Calculated properties

- gas-phase reaction between SiH2I2 and SiCl3 yielding SiH2I and SiCl3I by abstraction: ωB97X-D3(BJ) Si-I bond length in the second product (bond formed by the reaction) 2.39 Å, BO_Mayer(Si–I) of the new bond in product 2 1.24, Hirshfeld charge of the silicon atom in the second product 0.29 e